{"formula": "C", "sg": "Fd-3m", "case": "As on C's site, charge +1, atom: C with 4 C at 1.52 to 1.56 Å, 2.6 Å from the defect", "xc": "r²SCAN ΔSCF", "remark": "such values missed their lab check; one k-point can split like atoms by about 0.3 eV", "final-state (screening) part of the C 1s shift (relative to the perfect crystal) [eV]": -0.02}